First-principles data

formula & symmetry & system & theory & enthalpy of formation [eV per atom] \\
\hline
GaZrTe & P4/nmm & - & r2SCAN+rVV10 & -0.80 \\
ThNi2P2 & Pnma & - & r²SCAN & -1.12 \\
LaThPbSb & Cmm2 & - & PBEsol & -0.76 \\
Sr2ThC6 & C2/c & - & r2SCAN+rVV10 & -0.21 \\
LiB4O2N3 & Fmm2 & - & r2SCAN+rVV10 & -1.70 \\
Mg2Al2O5 & P-3m1 & - & r²SCAN & -3.06 \\
LuAlI4 & P2/c & - & r²SCAN & -0.99 \\
TaNiAs & Pnma & - & r²SCAN & -0.45 \\
RhPtSb2 & P-3m1 & - & BEEF-vdW & -0.39 \\
Rb2TeF6 & Fm-3m & - & r2SCAN+rVV10 & -2.59 \\
NaTh4Ni4 & Pmmn & without spin polarization & r2SCAN+rVV10 & -0.28 \\
LiGa3O5 & Cm & - & r²SCAN & -2.03 \\